1. bilayer van der Waals heterostructure of MgBr2 on HfSe2 with parallel AbC BcA stacking, stacking order: bottom → top, anions: uppercase, in-plane lattices: strained to match: optB86b-vdW (remark: not checked against measurements; sensitive to the choice of valence shells) energy relative to AbC AbC stacking 10.56 meV per unit cell, interlayer spacing between the facing atomic planes 3.259 Å
2. HfSSe/ZrS2 van der Waals bilayer in AbC BcA stacking, upper HfSSe layer with S facing ZrS2, Se facing vacuum and Hf in between, stacking order: bottom → top, anions: uppercase, in-plane lattices: strained to match: rev-vdW-DF2 (remark: not checked against measurements; sensitive to the choice of valence shells) energy relative to AbC AbC stacking 27.65 meV per unit cell, interlayer spacing between the facing atomic planes 3.079 Å